Simulation summary

r2SCAN+rVV10 predicts that HgCr2O7 [P32] has a volume of 13.7 Å³ per atom. r2SCAN meta-GGA gives VW2B2 [P4/mbm, no. 127] a volume of 10.8 Å³ per atom.